Simulation summary

hydroxylated (101) surface of α-cristobalite SiO<sub>2</sub>, 4.9 OH nm⁻², all single silanols, reaction O-Sc(C5H5)2* + O3 → O-Sc(C5H5)(C5H5O3)* (oxidant's insertion; following O-H* + ScCp3 → O-Sc(C5H5)2* + CpH; the grafted Sc is bonded to one O and one OH of the surface), cell cross-section 1.63 nm² parallel to the surface by transition-state theory on HSE06-D3(BJ)//r2SCAN+rVV10 (remark: not checked against measurements; its electronic state is in doubt; one determinant describes ozone poorly) => lg(k/s⁻¹), adsorbed state → TS, at 100 °C 9.1, lg(k/s⁻¹), adsorbed state → TS, at 200 °C 9.7, lg(k/s⁻¹), adsorbed state → TS, at 300 °C 10.1, lg(k/s⁻¹), adsorbed state → TS, at 400 °C 10.3
monoclinic HfO2 (P21/c), Sr on Hf's site next to interstitial Li, in its lowest form at each charge by DD-r2SCAN (remark: not checked against measurements) => ΔV<sub>rel</sub> (q = -1, E<sub>F</sub> = E<sub>V</sub>) 17.2 Å³, relaxation volume in charge state -1 with the Fermi level at the conduction band minimum 15.9 Å³, rate of change of the formation energy with equibiaxial tensile strain in (001), charge -1, Fermi level at the top of the valence band -335 meV/%, first derivative of the defect formation energy with respect to tensile strain, [100] uniaxial stress, q = -1, Fermi level pinned at the top of the valence band -171 meV/%